Calculated properties

[DFT (PBEsol)] Sn3CaSeS3 (P4/mmm, tetragonal): formation energy per atom = -0.88 eV/atom
[DFT (PBE)] ordered In0.5Ga0.5N (Pmn21, orthorhombic): formation energy per atom = -0.11 eV/atom
[DFT (PBE)] Ti2MnB6 (R-3m): formation energy per atom = -0.74 eV/atom
[DFT (PBEsol)] Al4PN3 (P-43m, cubic): formation energy per atom = -1.00 eV/atom